compound & symmetry & case & functional & remark & result \\
\hline
clean GaAs(001)-c(4×4)β surface & - & reaction PH3(g) → PH2* + H* (dissociative adsorption) at the two atoms of one dimer (bare As and bare As), dimer in the middle position of its block, in-plane cell area 1.28 nm² & HSE06-D3(BJ)//r2SCAN+rVV10 & r2SCAN+rVV10 missed its lab check on barriers & activation energy from the adsorbed state 2.02 eV; relative energy of the transition state (zero = separated reactants) 1.62 eV; overall barrier height, largest energy difference between any state and a later, higher one 2.02 eV \\
surface reaction HCOOH(ads) → COOH(ads) + H(ads) on Cp-covered Mo(110) (2.3 Cp nm⁻²) & - & slab cell with a surface area of 1.75 nm² & optB88-vdW//rev-vdW-DF2 & not checked against measurements & reaction energy with each species adsorbed separately -0.55 eV \\
AlSc & No. 221 & Al-rich by 0.2 at.% & RPBE + transition-state theory with r2SCAN vibrations & the same calculation in r2SCAN missed its lab check on diffusion in compounds; a lower path may exist & local Arrhenius slope at 300 °C, as an activation energy, of the net-transport (not tracer) diffusivity of Sc 1.42 eV; base-10 logarithm of the net-transport diffusion coefficient of scandium, as distinct from its tracer value, in cm²/s at 100 °C -22.5; base-10 logarithm of the net-transport diffusion coefficient of scandium, as distinct from its tracer value, in cm²/s at 300 °C -16.0; base-10 logarithm of the net-transport diffusion coefficient of scandium, as distinct from its tracer value, in cm²/s at 400 °C -14.1 \\
amorphous multicomponent oxide with In, Ga and Zn cations in a mole ratio of 1:3:6 & - & Zn atom (neighbours O at 1.87, 1.92 and 1.95 Å; nearest metal Zn at 2.86 Å; 2.2 Å from the defect) at an O vacancy (charge +1; the missing O was bonded to 1 Ga and 3 Zn; nearest metals Zn at 1.7 Å, Zn at 1.9 Å, Zn at 2.2 Å, Zn at 2.9 Å and Ga at 2.9 Å) & HSE06 on r2SCAN geometries & not checked against measurements; a learned potential made the glass; the isotropic part lacks core polarization; this form is never the stable one in HSE06 & isotropic ⁶⁷Zn hyperfine coupling constant 92.0 MHz; ⁶⁷Zn HFC tensor principal value of least magnitude 82.0 MHz; intermediate-magnitude principal component of the zinc-67 hyperfine interaction 85.0 MHz; largest-magnitude ⁶⁷Zn A-tensor principal component 108 MHz \\